First-principles data

Calculations on LaAl0.5Y0.5O3/La0.5Bi0.5Ga0.75In0.25O3, strained to KTaO3 (001) with a dielectric-dependent hybrid+SOC yield a hole barrier from the first layer into the second of -0.575 eV, a calculated first layer's gap of 6.749 eV and a calculated second layer's gap of 3.977 eV.